First-principles data

Calculations on Hf4ZrN4 (space group #87) with DFT (PBEsol) yield a lowest zone-centre optic mode frequency (negative when imaginary) of 128.7 cm^-1.

With MS-PBEl, we obtain for ordered LaYP0.5Sb0.5Bi (space group #10) (ε_biax = -1.2% in the (100) plane) a density of states within about 0.2 eV of the Fermi energy of 0.148 states/eV per atom.

Calculations on Ti4Cr (space group #87) with DFT-LDA (remark: doubtful: it includes the strain energy of another functional's geometry) yield a heat of formation of 0.0 eV per atom.

Calculations on TeSe3O (space group #1) (ε_biax = -2% in the (010) plane) with DFT (PBEsol) (remark: without LO-TO splitting) yield an ω_max(Γ) of 551 cm^-1.

Calculations on ordered AlSb0.25P0.75 (space group #38) with r2SCAN meta-GGA yield an average volume per atom of 23 Å^3/atom.

With HSE06 hybrid DFT, we obtain for RbNCO (space group R3m) an average volume per atom of 23 Å^3/atom.

With HSE06 hybrid DFT, we obtain for Nb2W3Mo4 (space group #164) (+1% equibiaxial strain in (0001), other strain components zero) a calculated bandgap of 0.0 eV.

With DFT (PBEsol), we obtain for MoFe2GaN (space group P4/mmm) a lowest zone-centre optic mode frequency (negative when imaginary) of 84.46 cm^-1.